Calculated properties

1. orthorhombic ScGaB₂N₄ [Amm2]: PBEsol longest B–neighbour distance in the first coordination sphere 1.704 Å
2. Cs3AgO [P63/mmc], -1% biaxial strain in the (10-10) plane: PBEsol (remark: doubtful) harmonic mean of the directional hole effective masses 1.124 m₀
3. hexagonal Ru₅Ni [P6̄m2]: r2SCAN density of states N(E) averaged over approximately EF ± 0.2 eV 0.896 states/eV per atom
4. orthorhombic W₃ReS₈ [Pmm2], +1.2% uniaxial strain along [001]: r2SCAN+D3(BJ)-ATM calculated electronic band gap 0.00 eV